First-principles data

- La$_{2}$AlSi, (110) surface slab, about 10 Å thick (on the ordered crystal's own axes): SG4 electronic DOS in a window of about ±0.2 eV centered on the Fermi energy 0.735 states/eV per atom
- Au$_{5}$CuBi$_{4}$(110) surface in I4, 18.2 Å film: PBEsol electronic DOS in a window of about ±0.2 eV centered on the Fermi energy 0.455 states/eV per atom
- TiMo$_{2}$ in I4/mmm: PBEsol electronic DOS in a window of about ±0.2 eV centered on the Fermi energy 0.779 states/eV per atom, Fermi-surface average of v$_{F}$ 4.964 10⁵ m/s, G$_{H}$ 94.78 GPa, E$_{Hill}$ 247.2 GPa, elastic constant C$_{11}$ 413.1 GPa, elastic constant C$_{12}$ 106.6 GPa
- Ru$_{2}$CoCuAl$_{4}$, (110) surface slab, about 8 Å thick: HSE06 electronic DOS in a window of about ±0.2 eV centered on the Fermi energy 0.284 states/eV per atom, DOS spin polarization near E$_{F}$ 9.39 %, largest atomic spin magnetic moment 1.610 μ_B
- FeCoPd$_{2}$(100) surface in I4/mmm, 7.5 Å film: LDA electronic DOS in a window of about ±0.2 eV centered on the Fermi energy 1.032 states/eV per atom, DOS spin polarization near E$_{F}$ -69.42 %, largest atomic spin magnetic moment 3.130 μ_B
- TiW$_{3}$(010) surface in Immm, 4.4 Å film: r2SCAN electronic DOS in a window of about ±0.2 eV centered on the Fermi energy 1.123 states/eV per atom
- ScZr2Rh4Zn in R-3m, (11-20) surface, 9.0 Å film: r2SCAN electronic DOS in a window of about ±0.2 eV centered on the Fermi energy 0.523 states/eV per atom
- PdNi3GeSi in P3m1, (11-20) surface, 4.0 Å film: HSE06 electronic DOS in a window of about ±0.2 eV centered on the Fermi energy 0.656 states/eV per atom
- Au$_{7}$Cu$_{2}$ in P$\bar{6}$2m: r2SCAN electronic DOS in a window of about ±0.2 eV centered on the Fermi energy 0.263 states/eV per atom
- MgSc3Zn in Cmcm, (110) surface, 9.1 Å film: WC electronic DOS in a window of about ±0.2 eV centered on the Fermi energy 1.346 states/eV per atom
- YScInAl in F-43m, (110) surface, 5.0 Å film: rev-vdW-DF2 electronic DOS in a window of about ±0.2 eV centered on the Fermi energy 1.015 states/eV per atom
- Zn$_{2}$ZrGe$_{2}$(001) surface in Cmcm, 5.7 Å film: HISS (remark: doubtful) electronic DOS in a window of about ±0.2 eV centered on the Fermi energy 0.351 states/eV per atom
- Hf$_{2}$IrCo$_{2}$(101) surface in P4/mbm, 9.1 Å film: LDA (remark: doubtful) electronic DOS in a window of about ±0.2 eV centered on the Fermi energy 0.886 states/eV per atom
- WRu3CoSi5 in P4mm, (110) surface, 8.2 Å film: HISS electronic DOS in a window of about ±0.2 eV centered on the Fermi energy 0.306 states/eV per atom
- GdRuSi(100) surface in P4/nmm, 4.2 Å film: PBEsol electronic DOS in a window of about ±0.2 eV centered on the Fermi energy 1.057 states/eV per atom, DOS spin polarization near E$_{F}$ -3.82 %, largest atomic spin magnetic moment 6.779 μ_B
- Ni$_{3}$Si$_{4}$(001) surface in C2/m, 9.0 Å film: LDA electronic DOS in a window of about ±0.2 eV centered on the Fermi energy 0.288 states/eV per atom
- CoFe in Pm-3m: PBEsol+SOC electronic DOS in a window of about ±0.2 eV centered on the Fermi energy 0.839 states/eV per atom, largest atomic spin magnetic moment 2.679 μ_B, maximum absolute site-resolved orbital moment m$_{orb}$ 0.065 μ_B; vs measured: ordered moment = 2.9 μB (for Fe)
- Y3PdZn3Ge2 in P-62m, (10-10) surface, 5.9 Å film: r2SCAN electronic DOS in a window of about ±0.2 eV centered on the Fermi energy 0.570 states/eV per atom
- V$_{8}$AlGe$_{2}$(001) surface in C2/m, 11.2 Å film: PBEsol electronic DOS in a window of about ±0.2 eV centered on the Fermi energy 0.939 states/eV per atom, DOS spin polarization near E$_{F}$ -0.08 %, largest atomic spin magnetic moment 1.401 μ_B
- TiPd$_{2}$Zn$_{3}$(110) surface in P4mm, 6.7 Å film: PBEsol electronic DOS in a window of about ±0.2 eV centered on the Fermi energy 0.628 states/eV per atom, largest atomic spin magnetic moment 0.000 μ_B
- Ti2CSb in R-3m, (11-20) surface, 9.6 Å film: vdW-DF-cx electronic DOS in a window of about ±0.2 eV centered on the Fermi energy 0.723 states/eV per atom
- Hf$_{3}$CoGa$_{3}$(001) surface in C2/m, 12.4 Å film: HSE06 electronic DOS in a window of about ±0.2 eV centered on the Fermi energy 0.533 states/eV per atom
- Ca4Au2Ge in R-3m, (0001) surface, 16.5 Å film: HSE06 (remark: doubtful) electronic DOS in a window of about ±0.2 eV centered on the Fermi energy 0.391 states/eV per atom
- Y$_{3}$PdAg$_{2}$(11$\bar{2}$0) surface in P$\bar{3}$m1, 7.5 Å film: PBEsol electronic DOS in a window of about ±0.2 eV centered on the Fermi energy 0.888 states/eV per atom